Computed values

Task: estimate the r2SCAN on r2SCAN+rVV10 geometries result for a free-standing (001) slab of polar orthorhombic (Pca21) Hf0.5Zr0.5O2 with 6 cation layers (after uptake of 1 HCl on each of the two surfaces of a 26 Å² cell, polar axis [001], Hf and Zr occupying alternate planes, face polarity assigned from the original cut) (remark: not checked against measurements; the film left that phase as it relaxed, and what it became depends on the search; sensitive to the arrangement of H).
Answer: ΔE_vac (P+ surface minus P− surface) 0.00 eV

Task: estimate the LDA on r2SCAN+rVV10 geometries result for a free-standing (111) slab of polar orthorhombic (Pca21) HfO2 with 5 cation layers (polar axis ∥ c, H2O adsorbed on both sides (1 per side per 45 Å² cell), the positive side losing 1 H⁺ per cell to the negative side) (remark: not checked against measurements; sensitive to the arrangement of H).
Answer: ΔE_vac (P+ surface minus P− surface) 0.65 eV

Q: What does r2SCAN on r2SCAN+rVV10 geometries give for a freestanding ZrO2 thin film with (111) surfaces and 5 cation layers derived from the cubic P-43m structure (at -6% biaxial strain, bare, held to its symmetry) (remark: not checked against measurements; keeps its phase only while its symmetry is held)?
A: The ΔE_vac (P+ surface minus P− surface) is -0.19 eV.